DFT results

| Crystal | System | Theory | Remark | Result |
|---|---|---|---|---|
| 3-layer stack of MoSi2N4 in AbBcBbA CaAbAaC AbBcBbA stacking | site order: bottom to top, uppercase = anion | HSE06 on r2SCAN+rVV10 geometries | not checked against measurements | valence band edge E_v at the zone centre relative to the vacuum above the top surface -5.718 eV; projected weight of the highest-energy valence band state on layer 1 from the bottom 6 %; projected weight of the highest-energy valence band state on layer 2 from the bottom 88 %; projected weight of the highest-energy valence band state on layer 3 from the bottom 6 %; E_CBM at K w.r.t. the vacuum above the top surface -3.492 eV; layer 1 contribution to the CBM (layers counted from the bottom) 50 % |
| bilayer 3R-WS2 with stacking sequence AbA-BcB from bottom to top | under 8 GPa of vertical compressive stress, atomic planes lettered upward, capitals mark anions | r2SCAN+rVV10 | not checked against measurements | valence band edge E_v at the zone centre relative to the vacuum above the top surface -5.173 eV; projected weight of the highest-energy valence band state on layer 1 from the bottom 44 %; projected weight of the highest-energy valence band state on layer 2 from the bottom 56 %; E_CBM at K w.r.t. the vacuum above the top surface -4.220 eV; layer 1 contribution to the CBM (layers counted from the bottom) 100 %; layer 2 contribution to the CBM (layers counted from the bottom) 0.00 % |
| MoS2 monolayer on a polar CuGaP2Se6 monolayer | 2×2 on 1×1 unit cells, mismatch taken up by the polar layer, its dipole directed away from MoS2, which is on the side opposite the Cu atoms | rev-vdW-DF2 with spin-orbit coupling | not checked against measurements | valence band maximum relative to the vacuum above (at Γ in the supercell's folded zone) -5.864 eV; projected weight of the highest-energy valence band state on layer 1 from the bottom 100 %; projected weight of the highest-energy valence band state on layer 2 from the bottom 0.00 %; conduction band edge E_c at the supercell Γ point with respect to the vacuum above the slab -5.035 eV; layer 1 contribution to the CBM (layers counted from the bottom) 95 %; layer 2 contribution to the CBM (layers counted from the bottom) 5 % |
| a parallel bilayer of SnSe2 on GaSe in AbbA BcA stacking | sites lettered from the bottom, anions in capitals, strained to a common lattice | DFT-LDA | not checked against measurements | VBM relative to the vacuum level above -5.867 eV; E_CBM w.r.t. the vacuum above the top surface -5.374 eV |
| bilayer 3R-MoSe2 with stacking sequence AbA-BcB from bottom to top | anion sites in capitals, lowest plane first, at a biaxial strain of -2% | r2SCAN+rVV10 | not checked against measurements | E_v(K) vs. top-surface vacuum level -5.489 eV; projected weight of the highest-energy valence band state on layer 1 from the bottom 0.00 %; projected weight of the highest-energy valence band state on layer 2 from the bottom 100 %; E_C − E_vac,top at 0.55 of the Γ→K path -4.031 eV; layer 1 contribution to the CBM (layers counted from the bottom) 57 %; layer 2 contribution to the CBM (layers counted from the bottom) 43 % |
| a parallel bilayer of CdBr2 on InSe in AbbA CaB stacking | sites lettered from the bottom, anions in capitals, strained to a common lattice | DFT-LDA | not checked against measurements | VBM relative to the vacuum level above -6.051 eV; E_CBM w.r.t. the vacuum above the top surface -4.464 eV |
| a 5-layer stack of MoS2 in AbA CaC AcA CbC BcB stacking | sites lettered from the bottom, anions in capitals | DFT-LDA | not checked against measurements | VBM relative to the vacuum level above -5.477 eV; E_CBM w.r.t. the vacuum above the top surface -4.676 eV |
| two-layer MoSe2/WSSe heterostack (bottom to top: MoSe2, then Se-W-S, on sites AbA CaC) | stacking notation starts at the bottom, capitals mark anions, common in-plane lattice imposed on the layers | DFT-LDA | not checked against measurements | VBM relative to the vacuum level above -5.865 eV; E_CBM w.r.t. the vacuum above the top surface -4.666 eV |